Calculated properties

| Formula | Symmetry | Case | experiment | Theory | Remark | Result |
|---|---|---|---|---|---|---|
| BaPd<sub>2</sub>Zn<sub>2</sub>(111) surface | Fddd | - | - | RPBE | on (111), next to Ba, Pd and Zn | dissociation barrier of adsorbed O<sub>2</sub> (RPBE) 0.312 eV; DFT-RPBE energy of side-by-side O<sub>2</sub> dissociation products -4.65 eV; transition-state energy E<sub>TS</sub> for dissociative adsorption of O<sub>2</sub> with the RPBE functional -2.08 eV |
| V<sub>4</sub>C<sub>3</sub> | Cmmm | H<sub>i</sub> | - | DFT (r2SCAN) | in a cell of 14 atoms | interstitial hydrogen binding energy 0.47 eV; V(host + one H atom) − V(host) 0.3 Å3 |
| triclinic Cu₂HgS₂SnTe₂ | P1 | - | - | hybrid DFT (HSE06) | - | theoretical band gap E<sub>g</sub> 0.56 eV |
| β-silicon nitride | - | no spin | Si3N4 (hexagonal): cohesive energy 5.93 eV per atom (atomization energy from thermochemical data at 298 K); Si3N4 (β, P63/m): density 3.2 g/cm³ (whisker) | DFT (r2SCAN) | - | density 3.20 g/cm³; cohesive energy 6.02 eV/atom |
| Ni2Si | Pnma | interstitial Cl | - | DFT (r2SCAN) | - | interstitial chlorine binding energy -5.51 eV; V(host + one Cl atom) − V(host) 26.0 Å3; change in total magnetization of the cell upon insertion of one Cl atom 0.00 μ_B |
| Dy<sub>3</sub>Co<sub>6</sub>Sn<sub>5</sub> | Immm | - | - | r²SCAN+rVV10 | - | Wulff shape elongation 1.07; flatness of the equilibrium crystal shape 1.072; surface energy weighted by Wulff facet area fractions 1.51 J m⁻²; ΔE<sub>f</sub> (5 nm particle) -0.153 eV/atom; Wulff crystal sphericity 0.95 |
| MnNi<sub>6</sub>As | Fm-3m | - | - | DFT (r2SCAN) | - | heat of formation -0.14 eV/atom |
| Ho<sub>2</sub>TeSe<sub>2</sub> | Fddd | - | - | r²SCAN+rVV10 | 4f levels left out | theoretical band gap E<sub>g</sub> 0.99 eV |
| La3TeS2 | P-3m1 | (10-12) surface | - | DFT (r2SCAN) | - | surface energy σ 0.54 J m⁻² |
| CrVS<sub>3</sub> | R-3 | - | - | DFT (r2SCAN) | - | volume per atom 17.3 Å3/atom |
| V<sub>5</sub>Si<sub>4</sub>(110) surface | P4<sub>1</sub>2<sub>1</sub>2 | - | - | DFT (PBEsol) | - | surface energy σ 1.98 J m⁻² |
| Al<sub>2</sub>CrF<sub>9</sub> | P-3m1 | - | - | r²SCAN+U | - | magnetic moment per atom 0.00 μB per atom |
| CdSe<sub>2</sub>O<sub>5</sub> | C2/c | - | - | hybrid DFT (HSE06) | - | theoretical band gap E<sub>g</sub> 4.56 eV |
| MgFeCrO<sub>4</sub>(001) surface | Imma | - | - | r²SCAN+U | - | surface energy σ 1.39 J m⁻² |
| UCr<sub>2</sub>Al<sub>20</sub> | Fd-3m | - | - | r²SCAN, from the Fermi surface | - | mean intraband plasma frequency 2.76 eV |
| SrRh<sub>2</sub>Ga<sub>2</sub>(110) surface | Fddd | - | - | DFT (r2SCAN) | - | vacuum work function 3.68 eV |